First-principles data

Q: What does PBEsol give for CuInPCl (I2<sub>1</sub>2<sub>1</sub>2<sub>1</sub>) (-1% biaxial strain in the (001) plane)?
A: The lattice parameter a is 5.624 angstrom, the length of lattice vector b is 5.883 angstrom, the unit-cell parameter c is 10.88 angstrom, the theoretical density is 4.517 g/cm^3, the average nearest-neighbor distance is 2.331 angstrom and the minimum distance from P to its nearest neighbors is 2.200 angstrom.

Task: estimate the PBE result for CeNi<sub>4</sub>Si (Cmmm) (remark: doubtful).
Answer: electronic density of states near the Fermi level (within about 0.2 eV) 1.043 states/eV per atom

Q: What does rev-vdW-DF2 give for SnHgSeTe (R3m)?
A: The theoretical density is 7.912 g/cm^3, the average nearest-neighbor distance is 2.989 angstrom, the lattice parameter a is 4.288 angstrom, the unit-cell parameter c is 20.80 angstrom and the average nearest-neighbor distance at the 6-coordinate Hg site is 3.019 angstrom.

Q: What does MACE-MPA-0 (machine-learned potential) give for Hf<sub>3</sub>GeO<sub>8</sub> (Pmm2)?
A: The average volume per atom is 11.1 A^3/atom.

Q: What does PBEsol give for LuCd (Pm-3m) (on the lattice of SmCd)?
A: The electronic density of states near the Fermi level (within about 0.2 eV) is 0.800 states/eV per atom and the average v<sub>F</sub> is 5.170 10⁵ m/s.

Q: What does PET-MAD-S 1.6 (machine-learned potential) give for V<sub>6</sub>AlSiC<sub>4</sub> (P-6m2)?
A: The average volume per atom is 10.7 A^3/atom.

Task: estimate the PBE result for a free-standing 2D crystal of SnPt<sub>2</sub>S<sub>6</sub>.
Answer: lattice parameter a 6.247 angstrom, average nearest-neighbor distance 2.426 angstrom and vertical distance between the top and bottom atoms 2.630 angstrom

Task: estimate the LDA result for Pb2SSe (R-3m) (remark: doubtful: it includes the strain energy of another functional's geometry).
Answer: formation energy per atom -0.57 eV per atom